Q: What does r2SCAN on r2SCAN+rVV10 geometries give for 2H-MoTe2 (P63/mmc) with a substitutional Ta_Mo density of 4.1×10²⁰ cm⁻³ (3.12% of the Mo sublattice) (bulk layered host at its undoped r2SCAN+rVV10 lattice constants, regularly spaced neutral dopants, without spin-orbit effects) (remark: the same calculation in HSE06 missed its lab check; the sampled k-points may miss some valleys)?
A: The hole optical effective mass (undoped host, same hole concentration, jellium background) is 1.33 m0 and the unscreened Drude plasma frequency of the pure host with equivalent jellium-compensated hole doping is 0.647 eV.

Task: estimate the TASK on r2SCAN geometries result for diamond-structure Si (Fd-3m) in which Te replaces 0.781% of the atoms (N_Te = 3.9×10²⁰ cm⁻³) (periodic charge-neutral doping, pristine r2SCAN lattice constants, SOC not included) (remark: the same calculation in HSE06 missed its lab check).
Answer: m*_e,opt of the undoped host in the RBA at matched carrier density 0.349 m0 and unscreened plasma energy of the undoped host in the rigid-band approximation at the same electron concentration 1.75 eV

Task: estimate the LAK on r2SCAN geometries result for the F-43m SiGe host with antimony incorporated at 0.926% of the silicon lattice positions (2.2×10²⁰ cm⁻³) (ordered alloy, periodically repeated neutral dopants, lattice constants fixed at the undoped r2SCAN values, no SOC) (remark: the same calculation in HSE06 missed its lab check).
Answer: m*_e,opt of the undoped host in the RBA at matched carrier density 0.319 m0 and unscreened plasma energy of the undoped host in the rigid-band approximation at the same electron concentration 0.968 eV

Q: What does TASK on r2SCAN geometries give for arsenic-doped Si3Ge (P-4m2) with [As_Si] = 1.5×10²¹ cm⁻³ (4.17% of that sublattice) (ordered alloy, periodic array of neutral dopants, site beside 2 Si and 2 Ge, at the undoped r2SCAN lattice, site symmetry mm2, no spin-orbit coupling) (remark: the same calculation in HSE06 missed its lab check; another form is close in energy, and other methods may prefer it)?
A: The m*_e,opt of the undoped host in the RBA at matched carrier density is 0.453 m0 and the unscreened plasma energy of the undoped host in the rigid-band approximation at the same electron concentration is 2.14 eV.

Task: estimate the LAK on r2SCAN+rVV10 geometries result for 2H-WSe2 (P63/mmc) with a substitutional As_Se density of 3.2×10²⁰ cm⁻³ (1% of the Se sublattice) (bulk layered host at its undoped r2SCAN+rVV10 lattice constants, regularly spaced neutral dopants, without spin-orbit effects) (remark: the same calculation in HSE06 missed its lab check).
Answer: plasma effective mass of holes (undoped host, rigid bands, same carrier density) 0.827 m0 and unscreened Drude plasma frequency of the pure host with equivalent rigid-band hole doping 0.733 eV

Q: What does r2SCAN give for P63mc 4H-SiC with 2.78% B occupancy of the Si sublattice (1.3×10²¹ cm⁻³) (ordered array of neutral impurities on hexagonal (h) sites, 4 nearest-neighbor C, pure host's r2SCAN lattice, local symmetry 3m, spin-orbit coupling neglected) (remark: the same calculation in HSE06 missed its lab check; another form is close in energy, and other methods may prefer it)?
A: The plasma effective mass of holes (undoped host, rigid bands, same carrier density) is 1.07 m0 and the unscreened Drude plasma frequency of the pure host with equivalent rigid-band hole doping is 1.32 eV.

Q: What does TASK on r2SCAN geometries give for the F-43m SiGe host with indium incorporated at 0.926% of the silicon lattice positions (2.2×10²⁰ cm⁻³) (ordered alloy, periodically repeated neutral dopants, lattice constants fixed at the undoped r2SCAN values, no SOC) (remark: the same calculation in HSE06 missed its lab check)?
A: The plasma effective mass of holes (undoped host, rigid bands, same carrier density) is 0.264 m0 and the unscreened Drude plasma frequency of the pure host with equivalent rigid-band hole doping is 1.07 eV.

Task: estimate the TASK on r2SCAN geometries result for diamond-structure Si (Fd-3m) in which As replaces 0.781% of the atoms (N_As = 3.9×10²⁰ cm⁻³) (periodic charge-neutral doping, pristine r2SCAN lattice constants, SOC not included) (remark: the same calculation in HSE06 missed its lab check).
Answer: m*_e,opt of the undoped host in the RBA at matched carrier density 0.318 m0 and unscreened plasma energy of the undoped host in the rigid-band approximation at the same electron concentration 1.30 eV

Task: estimate the TASK on r2SCAN geometries result for the F-43m SiGe host with indium incorporated at 1.56% of the germanium lattice positions (3.7×10²⁰ cm⁻³) (ordered alloy, periodically repeated neutral dopants, lattice constants fixed at the undoped r2SCAN values, no SOC) (remark: the same calculation in HSE06 missed its lab check).
Answer: plasma effective mass of holes (undoped host, rigid bands, same carrier density) 0.273 m0 and unscreened Drude plasma frequency of the pure host with equivalent rigid-band hole doping 1.36 eV

Task: estimate the LAK on r2SCAN+rVV10 geometries result for 2H-MoTe2 (P63/mmc) with a substitutional As_Te density of 5.4×10²⁰ cm⁻³ (2.08% of the Te sublattice) (bulk layered host at its undoped r2SCAN+rVV10 lattice constants, regularly spaced neutral dopants, without spin-orbit effects) (remark: the same calculation in HSE06 missed its lab check; the sampled k-points may miss some valleys).
Answer: hole optical effective mass (undoped host, same hole concentration, jellium background) 1.18 m0 and unscreened Drude plasma frequency of the pure host with equivalent jellium-compensated hole doping 0.794 eV

Q: What does LAK on r2SCAN geometries give for Si3Ge (P-4m2) with Bi on 2.08% of the Ge sites (2.5×10²⁰ cm⁻³) (ordered alloy, periodic array of neutral dopants, at the undoped r2SCAN lattice, no spin-orbit coupling) (remark: the same calculation in HSE06 missed its lab check)?
A: The m*_e,opt of the undoped host in the RBA at matched carrier density is 0.450 m0 and the unscreened plasma energy of the undoped host in the rigid-band approximation at the same electron concentration is 0.877 eV.

Task: estimate the r2SCAN result for Si3Ge (space group P-4m2) in which Ga replaces 2.08% of the Si atoms (7.5×10²⁰ cm⁻³) (ordered alloy, periodic array of neutral dopants, site beside 2 Si and 2 Ge, at the undoped r2SCAN lattice, site symmetry mm2, no spin-orbit coupling) (remark: the same calculation in HSE06 missed its lab check; another form is close in energy, and other methods may prefer it).
Answer: plasma effective mass of holes (undoped host, rigid bands, same carrier density) 0.344 m0 and unscreened Drude plasma frequency of the pure host with equivalent rigid-band hole doping 1.74 eV

Q: What does LAK on r2SCAN+rVV10 geometries give for 2H-MoSe2 (P63/mmc) with a substitutional Br_Se density of 5.0×10²⁰ cm⁻³ (1.56% of the Se sublattice) (bulk layered host at its undoped r2SCAN+rVV10 lattice constants, regularly spaced neutral dopants, without spin-orbit effects) (remark: the same calculation in HSE06 missed its lab check; the sampled k-points may miss some valleys)?
A: The optical effective mass of the undoped host with the same number of electrons added in a jellium background is 0.667 m0 and the unscreened plasma energy ħω_p of the undoped host at the same electron density in jellium is 1.02 eV.

Q: What does TASK on r2SCAN+rVV10 geometries give for arsenic-doped 2H-MoS2 (P63/mmc) at a doping concentration of 2.3×10²¹ cm⁻³ (6.25% of S sites) (bulk layered host at its undoped r2SCAN+rVV10 lattice constants, regularly spaced neutral dopants, without spin-orbit effects) (remark: the same calculation in HSE06 missed its lab check)?
A: The hole optical effective mass (undoped host, same hole concentration, jellium background) is 0.946 m0 and the unscreened Drude plasma frequency of the pure host with equivalent jellium-compensated hole doping is 1.83 eV.

Task: estimate the LAK on r2SCAN geometries result for the F-43m SiGe host with antimony incorporated at 3.12% of the silicon lattice positions (7.3×10²⁰ cm⁻³) (ordered alloy, periodically repeated neutral dopants, lattice constants fixed at the undoped r2SCAN values, no SOC) (remark: the same calculation in HSE06 missed its lab check).
Answer: m*_e,opt of the undoped host in the RBA at matched carrier density 0.376 m0 and unscreened plasma energy of the undoped host in the rigid-band approximation at the same electron concentration 1.64 eV

Task: estimate the TASK on r2SCAN geometries result for 3C-SiC:Sb (F-43m, [Sb] = 1.8×10²¹ cm⁻³, 3.7% of C sites) (periodic charge-neutral doping, pristine r2SCAN lattice constants, SOC not included) (remark: the same calculation in HSE06 missed its lab check).
Answer: m*_e,opt of the undoped host in the RBA at matched carrier density 0.356 m0 and unscreened plasma energy of the undoped host in the rigid-band approximation at the same electron concentration 2.63 eV